DFT results

Within SevenNet-l3i5 (machine-learned potential), MnRu₂Sb (Fm3̄m, cubic) (remark: without LO-TO splitting) is found to have a highest phonon wavenumber at q = 0 (without LO–TO splitting) of 201 1/cm.